With r2SCAN, we obtain for Ba2PdPtO6 (space group P-3m1) (remark: elastically unstable) a ρ_calc of 7.42 g cm⁻³. With r2SCAN+rVV10, we obtain for BaCaZnSe3 (space group Cmcm) a ρ_calc of 4.92 g cm⁻³. Calculations on Mg2PtGa6 (space group C2/m) with r2SCAN yield a ρ_calc of 6.99 g cm⁻³. Calculations on U2Ta6O19 (space group Cmcm) with r2SCAN+U yield a ρ_calc of 8.94 g cm⁻³. Calculations on ammonium tetrafluorogallate (NH4GaF4) (space group I4/mcm) with r2SCAN+rVV10 yield a ρ_calc of 3.16 g cm⁻³. With r2SCAN+rVV10, we obtain for GeSiF6 (space group Fmmm) (remark: elastically unstable) a ρ_calc of 2.87 g cm⁻³. With r2SCAN, we obtain for Sr2CaMoO6 (space group Pmmn) a ρ_calc of 4.76 g cm⁻³. With r2SCAN, we obtain for Ag7BiF12 (space group R-3) a ρ_calc of 6.40 g cm⁻³. Calculations on MgCo4In6 (space group I-42m) with r2SCAN yield a ρ_calc of 7.36 g cm⁻³. With r2SCAN+U, we obtain for CaCr2F10 (space group C2) a ρ_calc of 2.89 g cm⁻³. When KO2 (α, tetragonal, I4/mmm) is measured, the density is 2.158 g/cm³. Calculations on KO2 (space group Immm) with r2SCAN yield a ρ_calc of 2.34 g cm⁻³. With r2SCAN, we obtain for SnF3 (space group P42/mcm) a ρ_calc of 4.96 g cm⁻³. In the lab, GeS (amorphous) shows a density of 3.31 g/cm³. With r2SCAN, we obtain for GeS (space group Fddd) a ρ_calc of 4.04 g cm⁻³. In the lab, CaTe (B1, Fm-3m) shows a density of 4.33 g/cm³. With r2SCAN+rVV10, we obtain for B2 calcium telluride (remark: elastically unstable) a ρ_calc of 4.70 g cm⁻³. Calculations on Fe6ZnGe (space group P-6m2) with r2SCAN yield a ρ_calc of 8.06 g cm⁻³. With r2SCAN, we obtain for La2CoRhSi4 (space group Amm2) a ρ_calc of 6.16 g cm⁻³.